Computed values

- (110)-oriented Ga$_4$Ir$_5$Nb surface (P4/mmm), 8.3 Å slab: r²SCAN (remark: doubtful) DOS within ~0.2 eV of E$_F$ 0.565 states/eV per atom
- SnGe2C2Si7 (Cm): r²SCAN (remark: doubtful: it includes the strain energy of another functional's geometry) formation energy from the elements 0.27 eV/atom